compound & symmetry & system & theory & remark & result \\
\hline
Cu4MnTe4 & I-42m & Re substituting for Mn, 1 in 4 & DFT (PBEsol) & - & near-Fermi-level density of states (DOS, window half-width ≈ 0.4 eV) 0.387 states/eV per atom; spin polarization P close to the Fermi level 37.87 %; total spin magnetic moment of the cell 11.95 Bohr magnetons; maximum spin magnetic moment on a single atom 3.737 Bohr magnetons \\
NiCu2Si & I-4m2 & neutral Cu-on-Ni antisite, 32-atom cell & r2SCAN-L & - & near-Fermi-level density of states (DOS, window half-width ≈ 0.4 eV) 0.397 states/eV per atom \\
molybdenum diphosphide & Cmc2$_1$ & Cr at the Mo position, 1 in every 12 substituted & SOGGA & - & near-Fermi-level density of states (DOS, window half-width ≈ 0.4 eV) 0.185 states/eV per atom \\
Ti$_3$HfCN$_3$ & Amm2 & neutral C interstitial, 32-atom supercell, elemental reference states & r2SCAN meta-GGA & - & E$_f$ 5.1 eV \\
Sn2Ge3C & P3m1 & (11-20) surface, 3.9 Å film & HSE06 hybrid DFT & - & calculated lowest direct bandgap 1.087 eV \\
Zr$_2$Ni$_3$Sn$_2$ & R3m & neutral vacancy on the Sn sublattice (7-fold site), 28-atom supercell, elemental reference states & DFT (PBEsol) & - & E$_f$ 2.4 eV \\
PbCuF$_4$ & C2/m & - & DFT (PBEsol) & - & minimum atomic pair distance r$_{min}$ 1.891 Å \\
(001) PdAgO$_2$ surface & P2/m & 19.6 Å thick & DFT (PBEsol) & - & work function 5.5 eV \\
Ba2SeTe & P4/mmm & (110) surface, 13.5 Å film & HSE06 hybrid DFT & - & electron affinity (EA) 2.3 eV \\
Ba2LaRhO6 & Fm-3m & (110) surface, 9.0 Å film & r2SCAN meta-GGA & - & surface energy per unit area 1.2 J m-2 \\
Mn3ReO6 & P21/c & (010) surface, 7.8 Å film & DFT (PBEsol) & not the ground state; doubtful: the result may have an error that comes from the set-up or the analysis & maximum spin magnetic moment on a single atom 3.967 Bohr magnetons \\
In$_3$Ga$_2$P$_2$Sb$_3$ & C2 & - & r2SCAN meta-GGA & - & a-axis length 13.65 Å; cell length b 6.133 Å; unit-cell edge length c 9.607 Å \\
PdNiGe & P4/nmm & As at the Pd position, 1 in every 8 substituted & DFT-LDA & doubtful: it includes the strain energy of another functional's geometry & ΔE$_{sub}$ 2.3 eV \\
Mg$_5$Rh$_6$Bi & C2/m & - & HSE06 hybrid DFT & - & near-Fermi-level density of states (DOS, window half-width ≈ 0.4 eV) 0.277 states/eV per atom \\
Co4Pd & P-3m1 & (10-10) surface, 8.8 Å film & PET-OMat-S (machine-learned potential) & - & surface energy per unit area 1.8 J m-2 \\
(010) Pb$_2$HgS$_2$I$_2$ surface & C2/m & 8.9 Å thick & DFT (PBEsol) & - & electron affinity (EA) 3.6 eV \\
IrCo$_7$ & R-3m & - & SevenNet-0 (machine-learned potential) & - & average volume per atom 12 Å³/atom \\
RuNiCu$_4$Al$_6$ & P4mm & neutral Ru on the Cu site (site 2 of 4), 48-atom supercell, elemental reference states & OFR2 & doubtful: it includes the strain energy of another functional's geometry & E$_f$ -1.7 eV \\
Sc$_2$ZrGa$_9$ & P4/mmm & - & r2SCAN meta-GGA & - & near-Fermi-level density of states (DOS, window half-width ≈ 0.4 eV) 0.369 states/eV per atom \\
(001) CoNiSi surface & Pnma & 10.5 Å thick & r2SCAN meta-GGA & - & surface energy per unit area 2.4 J m-2 \\
(11-20) RbCdInCl$_6$ surface & P312 & 10.0 Å thick & HSE06 hybrid DFT & - & surface energy per unit area 0.2 J m-2 \\
Ga$_3$Al$_2$P$_3$Sb$_2$ & Cm & neutral interstitial Cu, 30-site supercell & r2SCAN meta-GGA & - & greatest distance moved by any host atom 0.129 Å \\
Zn$_8$Se$_4$TeS$_3$ & R3m & - & Stillinger-Weber (force field) & - & VRH shear modulus G 33.05 GPa; polycrystalline Young's modulus (Hill) 86.80 GPa; elastic constant C$_{11}$ 117.3 GPa; elastic constant C$_{12}$ 53.63 GPa; elastic constant C$_{13}$ 54.27 GPa; elastic constant C$_{33}$ 140.8 GPa \\
RhGa4Al & I4/mcm & Si substituting for Al, 1 in 4 & optB88-vdW & doubtful & near-Fermi-level density of states (DOS, window half-width ≈ 0.4 eV) 0.331 states/eV per atom \\